Computed values

HSE06 run on B19 TiPt (Pmma), (110) surface, 7.1 Å film (remark: doubtful: it includes the strain energy of another functional's geometry) finished: surface energy = 1.9 J/m²
BEEF-vdW run on Zr2ZnAl(010) surface (Amm2), 10.1 Å thin film (remark: doubtful: it includes the strain energy of another functional's geometry) finished: surface energy = 1.8 J/m²
HSE12s+SOC run on HfPdGa2(100) surface (Pnma), 6.5 Å thin film (remark: doubtful: it includes the strain energy of another functional's geometry) finished: surface energy = 1.7 J/m²
MACE-MPA-0 (machine-learned potential) run on TiMo8(010) surface (C2/m), 8.8 Å thin film finished: surface energy = 2.8 J/m²